step Ir(1,5-COD)(Cp)* ⟶ Ir(cyclo[CH2CH2CHCHCH2CHCHCH])(Cp)* + H* on the (100) surface of Ir, cod: 1,5-cyclooctadiene
functional: harmonic transition-state theory on optB88-vdW//rev-vdW-DF2
remark: the same calculation in rev-vdW-DF2 missed its lab check on barriers
log10 k_fwd (s⁻¹) at 200 °C: 6.7
log10 k_fwd (s⁻¹) at 300 °C: 7.7
log10 k_fwd (s⁻¹) at 400 °C: 8.4
log10 of the reactive sticking probability at 300 °C: 0.0

amorphous In-Ga-Zn oxide (In:Ga:Zn = 2:1:3), O atom (neighbours Ga at 1.86 Å (which has 4 O), Zn at 2.00 Å (4 O), In at 2.17 Å (6 O), In at 2.57 Å (4 O); 3.58 Å from the defect) at an O vacancy holding one H (charge -1; as H on metal; the missing O was bonded to 1 In and 2 Zn; nearest metals Zn at 1.2 Å, In at 1.8 Å, Zn at 2.0 Å, Zn at 3.2 Å and Zn at 3.3 Å)
functional: DFT-r2SCAN
remark: not checked against measurements; a learned potential made the glass; it may ionize in a larger cell; metals trap two of the electrons, and in HSE06 such forms are almost never as stable as charge +1; without the cell's charged background, about 0.2 eV higher per unit of positive charge; with the core hole its sign may differ
O 1s BE shift (initial state only) vs. mean O BE of the defect-free film: 0.11 eV
initial-state oxygen 1s core-electron binding energy minus that of the same atom without the defect: -0.36 eV

CH3CH(CH3)NH2(ads) → CH3CH(CH3)NH(ads) + H(ads) on CoSi2(110) with mixed Co/Si termination
functional: r²SCAN+rVV10//rev-vdW-DF2
remark: the same calculation in rev-vdW-DF2 missed its lab check
energy barrier for the surface reaction from the adsorbed initial state: 0.76 eV
transition-state energy relative to the gas-phase reactant: -0.65 eV

bare rutile SnO2(110), ordered monolayer of the thiol C6H6S (R-SH → RS* + H*, R = phenyl, H* on a surface anion), grafting density 3.11 molecules/nm², 2 per simulation cell
functional: BEEF-vdW on rev-vdW-DF2 geometries
remark: this kind of calculation missed its lab check; sensitive to the slab's thickness; such changes were mostly too negative
coating-induced vacuum level shift without band bending: -1.24 eV

one rhenium atom on free-standing monolayer 1H-TaS2 with oxygen in place of one sulfur of the upper face, at the energy maximum along the penetration reaction coordinate
functional: rev-vdW-DF2
QB(Re): 0.60 e
Hirshfeld spin population of Re, N↑ − N↓: 0.00 μB
net spin moment: 0.0 μB
shortest Re–O distance d_min: 2.05 angstrom
shortest Re–S distance d_min: 2.27 angstrom
shortest Re–Ta distance d_min: 2.54 angstrom

cubic CoSi (P213), freestanding 0.62 nm (110) film, N = 12 layers, Si-terminated both sides, cleaved 0.58 Å above the next mixed Co/Si layer, H coverage 3.7 atoms/nm² (ordered, top face only), T = 300 K, current ∥ [1-10]
functional: DFT-r2SCAN
remark: not checked against measurements; magnetic here, unlike the bulk, perhaps spuriously; functionals differ widely on its moments
ballistic Landauer conductance per width: 1.16 G₀/nm
G_ballistic/A: 0.146 ×10¹⁵ S/m²
ballistic conductance per unit area normalised by its bulk value: 2.21
ratio of electrical conductivity to that of the bulk for a common constant relaxation time: 3.54
majority-spin fraction of the ballistic conductance: 100 %
ballistic conductance ratio G/G_clean (same crystallographic direction): 0.901

a-SiO2 terminated by OH at an areal density of 4.1 nm⁻², band of the antisymmetric Si-O stretch of OH bonded to Si (mixed with the bend of OH bonded to Si; one mode per cell) at the reacting site before the step O-H* + HfCl4 → O-HfCl3* + HCl, cell covering 1.5 square nanometres
functional: DFT-PBEsol
remark: not checked against measurements; one small patch, and a learned potential made the glass
infrared band strength per cell for out-of-plane polarisation: 1.9 km/mol

diffusion of C along the coincidence interface between Cu(111) and N-terminated TiN(111), coincidence-site match of 4:3 surface cells, θ = 30°, TiN strain -2.4%, -2.4%
functional: RPBE
remark: the same calculation in r2SCAN missed its lab check; an idealized interface
activation energy for migration of interstitial C along [-101]: 0.84 eV
activation energy for migration of interstitial C along [1-21]: 0.84 eV

amorphous HfO2 with 6.7 F per nm², Hf atom (bonded to 3 N and 5 C, and to F of the surface) of intact adsorbed HfCp(NMe2)3, coverage 0.84 per nm²
functional: HSE06 ΔSCF on r²SCAN+rVV10 geometries
remark: its lab check passed, but had no case like this; one small patch, and a learned potential made the glass; the surface is metastable, as it has a lower form; its calibration, in a metal, may not carry over; less sure for a transition metal in a compound
Hf 4f7/2 binding energy (referenced to the vacuum level of the adsorbate-free surface, calibrated to one measured line): 22.07 eV

Ta_2 supported on the 0.5 ML (2×1) phase of O chemisorbed in the threefold hollows of W(110), lowest-energy isomer located, incl. any surface reaction
functional: RPBE
remark: the same calculation in r2SCAN+rVV10 missed its lab check; it reacts with the surface, and a lower structure may well be missing
per-atom dissociation energy of the supported cluster into isolated adatoms: 1.01 eV
energy per metal atom referenced to the bulk phase of the metal: 0.06 eV
energy released per atom on forming the adsorbed cluster from free gas-phase atoms (positive if exothermic): 7.42 eV

cubic Al4Sb3As (P-43m), point defect Mg_i, alloy with ordered site occupancies
functional: r²SCAN+rVV10
remark: the guest may have taken a host atom's site
Mg–As nearest-neighbour bond length for charge 0: 2.51 angstrom

zinc-blende ZnS (F-43m), point defect Cu_Zn, N↑ − N↓ equivalent to 1 μB at q = 0 and 0 μB at q = -1
functional: HISS
remark: such barriers missed their lab check, and real ones can be far lower
activation barrier for capture of a hole at charge -1, Marcus model: 0.78 eV

a-InZnO (In:Zn = 1:2), O atom (bonded to 2 In and 2 Zn; 2.98 Å from the defect) at interstitial H (charge -1; as H on metal; nearest metals Zn at 1.6 Å, In at 1.8 Å, Zn at 2.4 Å, Zn at 2.9 Å and Zn at 3.1 Å)
functional: LAK on r²SCAN geometries
remark: such values missed their lab check; a learned potential made the glass; usually not the lowest form at this charge
¹⁷O C_Q: 2.40 MHz

anatase TiO2 (I41/amd), Co on Ti's site
functional: DD-RSH-CAM
remark: a further charge may be stable; this method missed its lab check
maximum stable charge state: 4 e

AlN, (Vac_N + Zn_Al) complex, N↑ − N↓ equivalent to 0 μB at q = +2 and 1 μB at q = +1
functional: HISS
remark: such values missed their lab check
PL band width W(0 K) for electron capture by the +2 state: 0.56 eV

short-circuited Pt(001)/BaTiO3(001)/Pt(001) capacitor with a tetragonal P4mm film, 17 cation planes thick, ending in BaO, fcc Pt strained to fit the film, abrupt single-domain model, with Ca in place of all the outermost cations at its top interface, polarized away from the top interface, reached by spontaneous reversal from the opposite polarity
functional: PBEsol with a finer k-mesh on r²SCAN+rVV10 geometries
remark: the same calculation in HSE06 missed its lab check
conduction-band offset from the electrode Fermi level (P away from the interface): 0.78 eV
Φn (P pointing toward the interface): 1.01 eV
hole barrier height for polarization directed away from the interface: 1.05 eV
hole barrier height for polarization directed toward the interface: 0.82 eV

tetragonal WSi2 (I4/mmm), point defect H_i, most favorable position, H surrounded by 2 Si and 2 W atoms
functional: DFT-r2SCAN
lowest of the three local vibrational mode energies of H (host atoms fixed): 123 meV
intermediate ħω of the three localized H modes in a rigid host lattice: 148 meV
energy of the highest of the three local vibrational modes of H in a frozen host lattice: 162 meV

the reaction HCOOH* → CHOH* + O* on Rh(211) precovered with 5.6 Cl per nm², 1.07 nm² cell
functional: optB88-vdW//rev-vdW-DF2
remark: the same calculation in rev-vdW-DF2 missed its lab check on clean surfaces' barriers; the barrier may be too high, as the path starts above the reactants' lowest state
energy barrier for the surface reaction from the adsorbed initial state: 1.65 eV
activation energy of the reverse reaction from the separately adsorbed products: 0.77 eV
transition-state energy relative to the gas-phase reactant: 1.00 eV
transition-state energy relative to that on the clean surface, both referenced to the gas phase: 1.12 eV

trisilylamine adsorbed on hydroxylated hexagonal La2O3(0001), with 10.0 OH per nm², molecular adsorbate, areal density 0.83 nm⁻²
functional: r²SCAN+rVV10
remark: one of several forms of this termination; the surface is metastable, as it has a lower form; a bond of the surface opens
closest bonding distance of adsorbate H to surface La: 2.52 angstrom
closest bonding distance of adsorbate Si to surface O: 1.67 angstrom
largest change in silicon-hydrogen bond length on adsorption: 0.129 angstrom
largest change in silicon-nitrogen bond length on adsorption: 0.039 angstrom

amorphous 1:1:2 indium-gallium-zinc oxide, Zn atom (bonded to 4 O; 3.82 Å from the defect) at an O vacancy with one H 2.4 Å away (charge -1; as H on metal; the missing O was bonded to 1 In, 1 Ga and 2 Zn; the metals nearest to the vacant site are Zn at 1.5 Å, Zn at 1.6 Å, In at 2.0 Å, Ga at 3.0 Å and Ga at 3.6 Å)
functional: HSE06 on r²SCAN geometries
remark: such values missed their lab check; a learned potential made the glass; it may ionize in a larger cell; metals trap two of the electrons, and in HSE06 such forms are almost never as stable as charge +1; includes a lasting rearrangement of the glass
⁶⁷Zn NMR quadrupolar coupling parameter C_Q: -20.5 MHz

reaction Hf(HCl)Cp2(NH)Cl* → HfCp2(NH)Cl* + HCl* on Hf/N-terminated HfN(100)
functional: optB88-vdW//rev-vdW-DF2
remark: the same calculation in rev-vdW-DF2 missed its lab check; an adsorbate's ring lies on the surface, and has nearly left its metal; the barrier may be far too high, as the path may not begin at the reactant's lowest pose; a reactant or product has no intact minimum
energy barrier for the surface reaction from the adsorbed initial state: 1.76 eV

amorphous In-Ga-Zn oxide (In:Ga:Zn = 2:3:1), 12 Zn atoms, defect-free, quenched sample 6
functional: HSE06 on r²SCAN geometries
remark: such values missed their lab check; a learned potential made the glass
avg. ⁶⁷Zn QCC magnitude (C_Q, all sites): 23.7 MHz
average absolute ⁶⁷Zn NQCC (C_Q) across the 9 sites bonded to 4 O atoms: 21.9 MHz

amorphous 1:3:2 indium-gallium-zinc oxide, Ga atom (bonded to 4 O; 3.33 Å from the defect) at interstitial H (charge +1; as a hydroxyl; nearest metals Ga at 2.5 Å, Ga at 2.5 Å, Ga at 3.3 Å, Zn at 3.4 Å and Ga at 3.5 Å)
functional: DFT-r2SCAN
remark: not checked against measurements; a learned potential made the glass; without the cell's charged background, about 0.2 eV higher per unit of positive charge; with the core hole its sign may differ
Ga 1s BE shift (initial state only) vs. mean Ga BE of the defect-free film: 0.34 eV
initial-state gallium 1s core-electron binding energy minus that of the same atom without the defect: 0.07 eV

a-GaZnO (Ga:Zn = 1:5), O atom (bonded to 1 Ga and 3 Zn; 3.37 Å from the defect) at interstitial H (charge +1; as a hydroxyl; nearest metals Zn at 2.5 Å, Zn at 2.5 Å, Zn at 2.6 Å, Zn at 2.8 Å and Zn at 2.9 Å)
functional: DFT-r2SCAN
remark: not checked against measurements; a learned potential made the glass; includes a lasting rearrangement of the glass; without the cell's charged background, about 0.2 eV higher per unit of positive charge; with the core hole its sign may differ
O 1s BE shift (initial state only) vs. mean O BE of the defect-free film: 0.75 eV
initial-state oxygen 1s core-electron binding energy minus that of the same atom without the defect: 0.63 eV

beta-Ga2O3 (C2/m), C on O's site next to Fe on Ga's site, in its lowest form at each charge
functional: DFT-r2SCAN
remark: the pair may not be bound; the supercell may bias an open shell's anisotropy; not checked against measurements
minimum principal component of the elastic dipole tensor for q = 0 (positive = expansive): -3.9 eV
middle principal value of the elastic dipole tensor Pij at q = 0 (positive = expands the crystal): 10.6 eV
largest principal value of the elastic dipole tensor in charge state 0 (positive for lattice expansion): 13.1 eV

surface reaction Mo(NH3)P(PF3)(ads) → MoP(PF3)(ads) + NH3(ads) on Mo/N-terminated β-Mo2N(001)
functional: harmonic transition-state theory on r²SCAN+rVV10//rev-vdW-DF2
remark: the same calculation in rev-vdW-DF2 missed its lab check on barriers; the program warned about an electronic state
log10 kb (s⁻¹ per site, unit coverages) at 300 °C: 8.1

bare Ta(110), ordered monolayer of the sulfonic acid C6H6O3S (R-SO3H → RSO3* + ½ H2, R = phenyl), 5.21 molecules per nm², 2 per cell
functional: r²SCAN+rVV10 on rev-vdW-DF2 geometries
remark: not checked against measurements; a packing with broken molecules is lower, so the layer may not last
reaction energy per molecule relative to the uncoated surface and gas-phase molecules (negative = favorable): -2.66 eV

rutile GeO2 (P42/mnm) with Nb on 4.17% of the Ge sites (1.5×10²¹ cm⁻³), periodic array of neutral dopants, at the undoped r2SCAN lattice, no spin-orbit coupling
functional: HSE06 on r²SCAN geometries
remark: not checked against measurements
scattering potential of the dopant for conduction electrons (product of cell volume and r.m.s. matrix element, wave vector change 0.73 Å⁻¹, 1.54 eV from the band edge): 26 eV Å³

the gas-phase insertion RhCl3 + GeH2 → Rh(GeH2Cl)Cl2
functional: transition-state theory with Eckart tunneling on PW6B95-D3(BJ)//ωB97X-D3(BJ)
remark: the same calculation in ωB97M-V missed its lab check on rates; in ωB97M-V at 300 °C it's limited by collisions, so only an upper bound; a ground state's spin is unsure; needs a change of spin, so may be far slower; overstated, as the saddle lies below the reactants; may be far slower at low pressure
log10 of the high-pressure rate constant k∞ (cm³ molecule⁻¹ s⁻¹) on the singlet potential energy surface at T = 100 °C: -9.5
log10 of the high-pressure rate constant k∞ (cm³ molecule⁻¹ s⁻¹) on the singlet potential energy surface at T = 200 °C: -9.5
log10 of the high-pressure rate constant k∞ (cm³ molecule⁻¹ s⁻¹) on the singlet potential energy surface at T = 300 °C: -9.4
log10 of the high-pressure rate constant k∞ (cm³ molecule⁻¹ s⁻¹) on the singlet potential energy surface at T = 400 °C: -9.4

bromellite (beryllia), Ag atom occupying a Be lattice site
functional: r²SCAN with HSE06 band edges
remark: less sure for a partly filled d or f shell; an unsure finite-size correction; the host's gap may be too narrow; this method missed its lab check
(−1/−3) defect level above the top of the valence band: 9.08 eV
(−1/−3) defect level below the bottom of the conduction band: 0.48 eV

ZnF2(101), reaction ZnCl2* → Zn vacancy + ZnCl2(g) at a top Zn atom (originally bonded to 5 F), 1.32 nm² cell
functional: r²SCAN+rVV10
remark: not checked against measurements; a state may be metastable
energy change on desorption of the etch product: 3.08 eV

aqueous cleavage of the Sn-O bond of Sn(OH)3-OSn(OH)2CH3 (a cluster model of a tin-oxo resist) by acid hydrolysis with H3O⁺, 3 additional explicit water molecules, 1 M etchant, hydrolysis
functional: r²SCAN-D4/SMD//B3LYP-D4
remark: this method missed its lab check; the metal has fewer neighbors than in many solids, so may react far more easily than its film; the metal may hold too few waters; ωB97M-V's barriers on metals are below measured ones; forms with a further bridge, which can be much lower, were left out
maximum Gibbs energy rise from the reactants or any minimum to a later transition state at 25 °C: 31.6 kJ mol⁻¹
log₁₀(k_TST/s⁻¹) per bond (25 °C, [etchant] = 1 M): 7.3